amorphous Si3N4 with 4.3 NH2 and 4.3 NH per nm², reaction [C5H7O2]* + Hf(OiPr)4 → OiPr* + [C5H7O2]Hf(OiPr)3 (Hf(OiPr)4 = tetraisopropoxohafnium) at a full inhibitor layer of acetylacetone (enol) (bound by Hacac + NH2* → C5H7O2* + NH3; 3.4 per nm²), less one molecule per cell,, 1.16 nm² cell by r²SCAN+rVV10 (remark: one patch of a glass that a learned potential made; the slab has a lower form) -> Bader atomic charge of the Si atom taking part in the reaction, at the transition state 3.11 e, Bader atomic charge of the Hf atom taking part in the reaction, at the transition state 2.62 e
amorphous SiO2 functionalized with Si-CH3 at 4.1 groups per nm², etch step (*O)3Si(CH3) + HCl(g) → (*O)3SiCl + CH4(g) (HCl replacing CH3), reaction site: Si, initial bonds to O: 1.61, 1.64 and 1.66 Å, to C: 1.84 Å, bond broken: 1.84 Å, cell area: 1.45 nm² by r²SCAN+rVV10 (remark: one patch of a glass that a learned potential made; one site of one small amorphous model; charges from the smooth valence density) -> atoms-in-molecules charge on the reacting silicon atom in the transition structure 3.13 e, atoms-in-molecules charge on the reacting carbon atom in the transition structure -0.62 e, atoms-in-molecules charge on the reacting chlorine atom in the transition structure -0.65 e, atoms-in-molecules charge on the reacting hydrogen atom in the transition structure 0.20 e